Calculated properties

compound; symmetry; method; net magnetic moment μ [μB/atom]
LiCr4O2N3; R-3m; r2SCAN; 0.0
lead chromium oxide (Pb3Cr2O8); C2/c; r2SCAN+U; 0.2
intermetallic Cs3Ag2AuBi2; C2/m; PBE; 0.0
magnesium nickel manganese oxide (Mg3Ni3MnO8); R-3m; r2SCAN+U; 0.2